First-principles data

## non-crystalline InGaZnO4, Ga atom (bonded to 4 O; 3.67 Å from the defect) at an O vacancy (charge 0; the missing O was bonded to 1 Ga and 3 Zn; nearest metals Zn at 1.7 Å, Zn at 1.8 Å, Ga at 1.8 Å, Zn at 2.6 Å and In at 3.4 Å)
r²SCAN results
remark: such values missed their lab check; a learned potential made the glass
nuclear quadrupole coupling constant C_Q of ⁷¹Ga: 11.6 MHz
EFG asymmetry parameter η: 0.56